First-principles data

Compound & Symmetry & Case & Method & Remark & Result \\
\hline
Mg1 Se8 Zn7 & F-43m & Bi_Mg, an ordered alloy, with the pure elements as reservoirs & rev-vdW-DF2 with HSE06 band edges & not checked against measurements & formation energy (EF = Eg/2) 3.17 eV; lowest-formation-energy charge state at midgap 1 e \\
α-Al2O3 & - & Pt_Al & HSE & - & shortest Pt–Al bond length, q = -5 2.26 angstrom; displacement of Pt from the lattice site in charge state -5 1.15 angstrom \\
InP (F-43m) at a substitutional Y doping level of 3.1×10²⁰ cm⁻³ (In-site dopant fraction x = 1.56%) & - & periodic array of neutral dopants, at the undoped r2SCAN+rVV10 lattice, no spin-orbit coupling & r²SCAN & not checked against measurements & average energy above the valence band maximum of the Y d level in the conduction band 2.46 eV; offset from the valence band maximum to the low-energy edge of the yttrium d resonance in the conduction band 2.24 eV; E_max(Y d level in CB) − Ev 2.59 eV; Y d-level occupancy (level in the CB) 0.0 %; Y weight (Y d level in CB) 33 % \\
diffusion of the F interstitial or interstitialcy along the (10-12) twin boundary in WC-type TaN & - & - & r²SCAN & not checked against measurements & migration energy along [1-210] 1.80 eV \\
baddeleyite (ZrO2) & - & C_O-Ca_Zr complex, charge -1, spin 1/2, on the O site with 3 Zr at a mean 2.09 Å, about C1 symmetry, nucleus: Zr with 6 O at 2.05 to 2.31 Å and 1 C at 2.25 Å, 2.25 Å from the atom with the most spin & PBEsol on HSE06 geometries & - & local spin population from Voronoi analysis 0.027 electrons \\
H-Ge(110) surface with each top Ge atom singly terminated & - & etch step (*Ge)(*GeH)2GeH + HBr(g) → (*GeH)2GeHBr + *GeH (HBr breaking the Ge-Ge back bond), 1.36 nm² cell & transition-state theory on RPBE//r2SCAN+rVV10 & r2SCAN+rVV10 missed its lab check on barriers & log10(r/s⁻¹) for barrier crossing per vacant site from the gas at 1 Torr and 25 °C -35.2; log10(r/s⁻¹) for barrier crossing per vacant site from the gas at 1 Torr and 250 °C -18.7; log10(r/s⁻¹) for barrier crossing per vacant site from the gas at 1 Torr and 600 °C -9.8 \\
non-crystalline In–Ga–Zn oxide with [In]:[Ga]:[Zn] = 2:1:2 & - & O atom (bonded to 3 In and 1 Zn; 3.47 Å from the defect) at an O vacancy with one H 3.2 Å away (charge -1; as H on metal; the missing O was bonded to 1 In, 1 Ga and 2 Zn; the metals nearest to the vacant site are Ga at 1.5 Å, In at 1.9 Å, Zn at 2.2 Å, In at 3.0 Å and In at 3.6 Å) & LAK on r2SCAN geometries & such values missed their lab check; a learned potential made the glass; metals trap two of the electrons, and in HSE06 such forms are almost never as stable as charge +1 & ¹⁷O quadrupolar coupling constant C_Q -1.91 MHz \\
Si0.5Ge0.5(100)-p(2×2) (clean, asymmetric-dimer model) & - & C atom (bonded to 2 F and C, and to Ge of the surface) of intact adsorbed hexafluorobutadiene, coverage 0.82 per nm² & r2SCAN ΔSCF on r2SCAN+rVV10 geometries & not checked against measurements; one random arrangement of the alloy & C 1s core-level shift (CLS) from the line of C with bonds to 2 F and to C in gas-phase C4F6 -2.54 eV; ΔBE_initial-state(C 1s) vs. C bonded to 2 F and C in C4F6(g) -0.40 eV; C 1s final-state shift vs. C with 2 F and one C as nearest neighbors in C4F6 vapor -2.14 eV \\